Crystal & Symmetry & Theory & Remark & Result \\
\hline
Fm-3m Cu(110) on Pa-3 PtAs2(110) & - & r²SCAN+rVV10 & - & d_min (film–substrate) 2.35 Å; interfacial dipole energy -0.422 eV \\
AlCa/amorphous HfO2 & - & r²SCAN with HSE06 band edges & a learned potential made the glass; doubtful & Schottky barrier to the valence band 4.70 eV \\
KCuO2(010) [Cmcm]/LiF(100) [Fm-3m] & - & r²SCAN+rVV10 with HSE06 band edges & - & VBM of the film relative to the substrate 4.77 eV; CBM of the film relative to the substrate -4.14 eV \\
BaGeF6(01-12) [R-3m] with a FeCo(110) [Pm-3m] overlayer & - & r²SCAN+rVV10 & - & d_min (film–substrate) 2.07 Å; interfacial dipole energy 1.02 eV \\
Nd(0001) [P6_3/mmc]/RbTmS2(10-14) [R-3m] Schottky contact & - & r²SCAN+rVV10 with HSE06 band edges & this method failed a lab check: a barrier's change between two metals on one substrate; 4f levels left out & Schottky barrier to the conduction band 0.275 eV; Schottky barrier to the valence band 2.91 eV \\
Ba2TiSi2O8(110) [P4bm] with an AlGaN2(010) [Pmc2_1] [wurtzite (10-10)] overlayer & - & r²SCAN+rVV10 & - & work of separation W_sep 1.48 J m-2; d_min (film–substrate) 1.87 Å; interfacial dipole energy 0.135 eV \\
Mg(0001)/LaScO3(100) interface & - & r²SCAN+rVV10 & - & separation between the metal and substrate slabs 1.65 Å \\
MoO2(100) [P4_2/mnm] with a Cr2AlC(0001) [P6_3/mmc] overlayer, lattice match 2 & - & r²SCAN+rVV10 & - & work of separation W_sep 3.53 J m-2; d_min (film–substrate) 1.95 Å; contact potential difference Φ(film) − Φ(substrate) -1.49 eV \\
I41/amd Mo2N(001) on Pnma Cr3C2(001) & - & r²SCAN+rVV10 & - & work of separation W_sep 4.26 J m-2; d_min (film–substrate) 2.05 Å; contact potential difference Φ(film) − Φ(substrate) -1.05 eV \\
In0.25Al0.25Ga0.5As/In0.5Al0.5As0.75Sb0.25 on InP(001) & - & HSE06 + SOC & - & CBM of the second layer relative to the first layer 0.211 eV; VBM of the first layer relative to the second layer -0.132 eV; calculated E_g(first layer) 1.04 eV; calculated E_g(second layer) 1.12 eV \\
Ba2ZrO4(001) [I4/mmm]/HfO2(111) [Fm-3m] & - & r²SCAN+rVV10 with HSE06 band edges & - & VBM of the film relative to the substrate 0.359 eV; CBM of the film relative to the substrate -0.463 eV \\
InAsP (12.5% P)/InGaP (93.75% In), strained to InP (001) & - & HSE06 + SOC & - & CBM of the second layer relative to the first layer 0.410 eV; VBM of the first layer relative to the second layer 0.508 eV; calculated E_g(first layer) 0.447 eV; calculated E_g(second layer) 1.36 eV \\
Sr4As2O(001) [I4/mmm] with an YB4(001) [P4/mbm] overlayer & - & r²SCAN+rVV10 & this method failed a lab check: work of separation & work of separation W_sep 2.90 J m-2 \\
Cu3TaTe4(100) [P-43m] with an Au(100) [Fm-3m] overlayer & - & r²SCAN+rVV10 & this method failed a lab check: work of separation & work of separation W_sep 1.18 J m-2 \\
Zn2GaO2N(20-21) surface & P6_3mc, no. 186 & r²SCAN+rVV10 & may be polar & specific surface energy 1.80 J m-2 \\
Ru(0001) [P6_3/mmc]/SiC2N4(111) [Pn-3m] Schottky contact & - & r²SCAN+rVV10 with HSE06 band edges & this method failed a lab check: a barrier's change between two metals on one substrate & Schottky barrier to the conduction band 2.63 eV; Schottky barrier to the valence band 2.93 eV \\
ZnS0.8125Te0.1875/ZnSe on ZnSe(001) & - & HSE06 + SOC & - & CBM of the second layer relative to the first layer -0.0888 eV; VBM of the first layer relative to the second layer 0.0969 eV; calculated E_g(first layer) 2.32 eV; calculated E_g(second layer) 2.32 eV \\
In(101)/Si-terminated La2SiO5(010) interface & - & r²SCAN+rVV10 & - & separation between the metal and substrate slabs 2.19 Å \\
Ge2As2Te5(0001) [P-3m1]/SrF2(111) [Fm-3m] & - & r²SCAN+rVV10 with HSE06 band edges & - & VBM of the film relative to the substrate 4.64 eV; CBM of the film relative to the substrate -3.98 eV \\
Bi2Te3(0001) [R-3m] with a K3OI(100) [Pm-3m] overlayer & - & r²SCAN+rVV10 & - & work of separation W_sep 0.593 J m-2; d_min (film–substrate) 2.05 Å; interfacial dipole energy -1.92 eV \\
CoAl(110)/SrO-terminated SrTiO3(001) interface & - & r²SCAN+rVV10 & this method failed a lab check: a work of adhesion's change between two substrates & work of separation W_sep 0.880 J m-2; work of adhesion (capped at twice the metal surface energy) 0.882 J m-2; wetting angle 132 deg \\
MgF2(101) [P4_2/mnm]/Li2CN2(101) [I4/mmm] & - & r²SCAN+rVV10 with HSE06 band edges & - & VBM of the film relative to the substrate -4.68 eV; CBM of the film relative to the substrate 0.0297 eV \\
P63mc AlN(11-20) on C2/c GdNbO4(010) & - & r²SCAN+rVV10 with HSE06 band edges & 4f levels left out & VBM of the film relative to the substrate 1.14 eV; CBM of the film relative to the substrate 1.59 eV \\
Hf3Si2(100) [P4/mbm] with a Nb3Al2C(100) [P4_132] overlayer & - & r²SCAN+rVV10 & - & work of separation W_sep 4.69 J m-2; d_min (film–substrate) 2.21 Å; contact potential difference Φ(film) − Φ(substrate) 0.770 eV \\